DFT results

| crystal | symmetry | case | method | remark | result |
|---|---|---|---|---|---|
| K2SCl6 | Fm-3m | neutral Cl-site vacancy (V_Cl), 36 atoms per supercell | r2SCAN | - | computed largest Eg near the Fermi energy 1.077 eV; computed HOMO-LUMO gap 1.077 eV |
| CsLiHgF6 | P312 | - | r²SCAN+SOC | doubtful: the cells may differ in a second way, such as a distortion that only some of them made, so their differences needn't come from the stated change | N(E) within ~0.4 eV of EF 0.606 states/eV per atom |
| RaHN | I4mm | neutral Ra-site vacancy (V_Ra), 24 atoms per supercell | r2SCAN | - | average outward displacement of the defect's nearest neighbors -0.327 angstrom; max. displacement of host atoms 1.110 angstrom |
| Rh5Ni4 | I4/mmm | (101) surface, 13.2 Å film | r2SCAN | - | N(E) within ~0.2 eV of EF 1.185 states/eV per atom; spin polarisation near the Fermi level -29.85 %; highest spin magnetic moment among all atomic sites 1.060 Bohr magnetons |
| PdIn | Pm-3m | Mg dopant on an In site (Mg_In), 1/16 substitution | r2SCAN | - | substitutional energy -0.74 eV |
| ordered NbMo0.5W0.5O5 | P-4m2 | - | PBEsol | - | formation energy from the elements -2.34 eV per atom |
| WMo2VS8 | P3m1 | Sb substituting for S (site 4 of 8), 1 in 24 | LDA | - | N(E) within ~0.4 eV of EF 0.231 states/eV per atom; net μ_spin per cell 0.004 Bohr magnetons; highest spin magnetic moment among all atomic sites 0.001 Bohr magnetons |
| V2WTa2C5 | R3m | neutral vanadium-site vacancy (v_V) (site 2 of 2), 40 atoms per supercell | PBEsol | doubtful: the cells may differ in a second way, such as a distortion that only some of them made, so their differences needn't come from the stated change | N(E) within ~0.4 eV of EF 0.397 states/eV per atom |
| IrPdSi2 | Pmc2_1 | - | r2SCAN | - | formation energy from the elements -0.67 eV per atom |
| Ti6AlSnC2 | Fm-3m | - | HSE06 | - | atomic volume 14.6 Å³ per atom |
| (100)-oriented Cs2SnCl4Br2 surface | I4/mmm | 11.3 Å slab | HSE06 | - | computed direct band gap 3.610 eV |
| (100)-oriented Ir4Rh4Ni surface | I4/mmm | 8.0 Å slab | HSE06 | - | computed bandgap 0.00 eV |